{"formula": "MoSi2", "sg": "#139", "case": "H_{i} diffusion, H adjacent to 2 Si and 1 Mo at the highest saddle for diffusion parallel to the (001) plane", "xc": "r2SCAN", "vibrational quantum of H for the lower of two modes orthogonal to the reaction coordinate (rigid host) [meV]": 199, "energy ħω of the higher of the two H modes transverse to the diffusion path (frozen lattice) [meV]": 225}